Simulation summary

In-Ga-Zn oxide (amorphous, 1:1:2 metal atomic ratio), 13 O atoms (those within 4 Å of the defect) at interstitial H (charge -1; as H on metal; nearest metals Zn at 1.7 Å, Zn at 1.7 Å, Ga at 2.5 Å, Zn at 3.0 Å and Ga at 3.2 Å) by r2SCAN (remark: not checked against measurements; a learned potential made the glass; usually not the lowest form at this charge; without the cell's charged background, about 0.2 eV higher per unit of positive charge) => mean initial-state O 1s binding-energy shift (relative to the same atoms without the defect) -0.19 eV
In-Ga-Zn oxide (amorphous, 3:1:2 metal atomic ratio), 12 O atoms (those within 4 Å of the defect) at an O vacancy holding one H (charge +1; as H on metal; the missing O was bonded to 4 In; nearest metals In at 2.0 Å, In at 2.3 Å, In at 2.4 Å, In at 2.4 Å and In at 3.4 Å) by r2SCAN (remark: not checked against measurements; a learned potential made the glass; the structure isn't a minimum in HSE06; includes a lasting rearrangement of the glass; without the cell's charged background, about 0.2 eV higher per unit of positive charge) => mean initial-state O 1s binding-energy shift (relative to the same atoms without the defect) 0.09 eV
In-Ga-Zn oxide (amorphous, 5:1:6 metal atomic ratio), 9 O atoms (those within 4 Å of the defect) at interstitial H (charge -1; as H on metal; nearest metals Zn at 1.9 Å, In at 2.0 Å, In at 2.2 Å, Zn at 3.2 Å and Ga at 3.3 Å) by r2SCAN (remark: not checked against measurements; a learned potential made the glass; usually not the lowest form at this charge; without the cell's charged background, about 0.2 eV higher per unit of positive charge) => mean initial-state O 1s binding-energy shift (relative to the same atoms without the defect) -0.20 eV
Ga-Zn-O in the amorphous phase (Ga:Zn at. ratio 2:1), 12 O atoms (those within 4 Å of the defect) at an O vacancy holding one H (charge +1; as H on metal; the missing O was bonded to 2 Ga and 1 Zn; nearest metals Ga at 1.8 Å, Zn at 2.2 Å, Ga at 2.8 Å, Ga at 3.1 Å and Ga at 3.3 Å) by r2SCAN (remark: not checked against measurements; a learned potential made the glass; without the cell's charged background, about 0.2 eV higher per unit of positive charge) => mean initial-state O 1s binding-energy shift (relative to the same atoms without the defect) -0.05 eV